Crystal; System; Functional; Remark; Result
reaction MoCp(CO)2(NO)* → Mo(cyclo[CCHCHCHCH])(CO)2(NO)* + H* on Mo(110) precovered with 4.6 NH per nm²; surface cell area 1.75 nm²; RPBE//rev-vdW-DF2; the barrier may be far too high, as the path may not begin at the reactant's lowest pose; "transition-state energy relative to the gas-phase reactant -1.40 eV; coverage-induced shift of the transition-state energy from its clean-surface value, both relative to the gas phase -0.20 eV"
the reaction Ru(cymene)(tmm)* → Ru(CH2C(CH)CH2)(cymene)* + H* on Ru(0001) precovered with 7.5 NH per nm²; 1.59 nm² cell, cymene: p-cymene, tmm: trimethylenemethane; r2SCAN+rVV10//rev-vdW-DF2; "the same calculation in rev-vdW-DF2 missed its lab check on clean surfaces' barriers; the layer has a lower arrangement that the search missed; any barrier to entering the layer is left out"; transition-state energy relative to the gas-phase reactant -0.41 eV